DFT results

1. KSrNpBr6 in P-31c, No. 163: r2SCAN+rVV10 E_above_hull 65 meV atom⁻¹, atomisation energy per atom 3.92 eV atom⁻¹, density 4.09 g cm⁻³, formation energy with SOC -2.037 eV atom⁻¹